compound  symmetry  functional  shear modulus G [GPa]  Young modulus [GPa]
RbZnScTe₃ (rubidium zinc scandium telluride)  Cmcm  r2SCAN+rVV10  16  40
Cr₃P₂O₈  P2₁/c  r2SCAN+U  46  120
Tl2Sb3Te6  C2/m  r2SCAN+rVV10  12  31
Ba₄LaO₅ (barium lanthanum oxide)  I4  DFT-r2SCAN  39  99
Mg₃GeO₅  P6₃mc  DFT-r2SCAN  50  133
InGa₂Sb₃ (indium gallium antimonide)  Cc  DFT-r2SCAN  30  75
BaO₆  C2/c  DFT-r2SCAN  9  25
Ag₃PTe₂S₂  Pmn2₁  DFT-r2SCAN  11  30
NbVO₄ (niobium vanadium oxide)  C2/m  r2SCAN+U  62  167
Cu3TaTe2Se2  Cmm2  r2SCAN+rVV10  26  64
BaNi₂Sc₈O₁₅ (barium nickel scandium oxide)  Cmc2₁  r2SCAN+U  77  198
NbNi₂Al₅ intermetallic  I4/mmm  r2SCAN+rVV10  99  244
Fe₆Ga₂B (iron gallium boride)  P6̄2m  DFT-r2SCAN  78  202
In₂BiSe (indium bismuth selenide)  I4₁/amd  r2SCAN+rVV10  25  65
Bi₄Te₃Se₃  R3m  r2SCAN+rVV10  19  48
AuAsS  P21/m  r2SCAN+rVV10  18  47